Calculated properties

PtAgPS2 in Cmc21 by r2SCAN+SOC => r2SCAN band gap with spin-orbit coupling 0.47 eV
CuNi3Mg4 in P4/mmm by r2SCAN => formation energy -0.07 eV per atom
CmAuAl4Ge2 in R-3m by r2SCAN => density of states at the Fermi energy 0.18 per eV per atom
CeLaLi2Se4 in P2/m by r2SCAN+rVV10 => electron effective mass 0.75 m_e
SnEuI4 in C2/m by r2SCAN+rVV10 => magnitude of ms(Eu) with SOC 6.90 μB, net μ_spin (SOC) 6.98 μB per formula unit
AlZnIr2Fe2Hf2 in P-4m2 by r2SCAN => Vzz(Fe) -7.22 ×10²¹ V/m², asymmetry parameter of the electric field gradient at Fe 0.07, Vzz(Zn) 0.63 ×10²¹ V/m², asymmetry parameter of the electric field gradient at Zn 0.00, unsigned quadrupole coupling constant (QCC) of Zn 1.85 MHz, position of the highest-frequency peak in the zinc NQR spectrum 0.554 MHz
Pt6PdSc in P4/mmm by r2SCAN => CIELAB lightness L* 84, CIELAB a* (+ red, − green) -1, CIELAB yellow-blue coordinate b* 0.00, chroma in the CIE L*a*b* colour space 1
MgInGaSe4 in I-4 by r2SCAN+SOC => split-off energy Δso 0.37 eV, spin splitting ΔEVB 0.00 meV, energy separation of the spin-split conduction bands 0.00 meV